First-principles data

[DFT (LDA)] Ga6Te4SeS (Cm, monoclinic) (remark: doubtful: it includes the strain energy of another functional's geometry): enthalpy of mixing ΔH_mix from the C2/m end members Ga3Te2Se and Ga3Te2S = 0.547 meV per atom